DFT results

r2SCAN+rVV10 gives the band of the Si-O stretch of OH bonded to Si (mixed with the bend of OH bonded to Si; motion of the slab's own bonds; the higher in wavenumber of 2 such; 2 modes per cell) at the reacting site before the step O-H* + (O)2MoCl3* → (O)3MoCl2* + HCl (earlier: MoCl5 binds at O-H and loses Cl as HCl, then the grafted group loses Cl as HCl to another O-H) on amorphous SiO2 with 4.1 OH per nm² (1.5 nm² cell) (remark: not checked against measurements; one small patch, and a learned potential made the glass; noisy force constants) an infrared intensity (per cell, field normal to the surface) of 15 km/mol.